First-principles data

Calculations on an O atom (bonded to 3 In and 1 Ga; 3.64 Å from the defect) at an O vacancy (charge +2; the missing O was bonded to 1 In, 1 Ga and 1 Zn; nearest metals Zn at 2.1 Å, In at 2.5 Å, Ga at 3.0 Å, Ga at 3.1 Å and Ga at 3.5 Å) in a-InGaZnO4 model prepared by cooling at 270 K/ps with LAK on r2SCAN geometries (remark: such values missed their lab check; a learned potential made the glass) yield a nuclear quadrupole coupling constant C_Q of ¹⁷O of 2.67 MHz.